{"compound": "Heusler Ni₂MnSn(110) surface", "system": "4.2 Å thick film", "method": "DFT (PBEsol)", "density of states within about 0.2 eV of the Fermi energy [states/eV per atom]": 0.768, "degree of spin polarisation around E_F [%]": -20.07, "maximum spin magnetic moment on a single atom [Bohr magnetons]": 3.730}
{"compound": "trigonal PtNiAl₃(112̄0) surface", "space_group": "P3m1", "system": "6.2 Å thick film", "method": "DFT (PBEsol)", "density of states within about 0.2 eV of the Fermi energy [states/eV per atom]": 0.394}
{"compound": "tetragonal TiMoN(100) surface", "space_group": "I4̄m2", "system": "4.2 Å thick film", "method": "optB88-vdW", "density of states within about 0.2 eV of the Fermi energy [states/eV per atom]": 0.771}
{"compound": "orthorhombic RhCo₄(010) surface", "space_group": "Immm", "system": "7.0 Å thick film", "method": "DFT (PBEsol)", "density of states within about 0.2 eV of the Fermi energy [states/eV per atom]": 1.311, "degree of spin polarisation around E_F [%]": -50.84, "maximum spin magnetic moment on a single atom [Bohr magnetons]": 1.839}
{"compound": "hexagonal LaAu₃", "space_group": "P6₃/mmc", "method": "vdW-DF-cx", "density of states within about 0.2 eV of the Fermi energy [states/eV per atom]": 0.428}
{"compound": "orthorhombic CoNiGeSi", "space_group": "Pmm2", "method": "DFT-LDA", "density of states within about 0.2 eV of the Fermi energy [states/eV per atom]": 0.509, "Fermi velocity averaged over the Fermi surface [10⁵ m/s]": 3.266}
{"compound": "rutile MoO₂(100) surface", "space_group": "P4₂/mnm", "system": "9.3 Å thick film", "method": "DFT (PBE)", "density of states within about 0.2 eV of the Fermi energy [states/eV per atom]": 0.791, "degree of spin polarisation around E_F [%]": 13.93, "maximum spin magnetic moment on a single atom [Bohr magnetons]": 1.101}
{"compound": "silver subfluoride (Ag₂F)", "space_group": "P3̄m1", "system": "(112̄0)-oriented surface, 7.6 Å thick film", "method": "DFT (PBE)", "density of states within about 0.2 eV of the Fermi energy [states/eV per atom]": 0.127}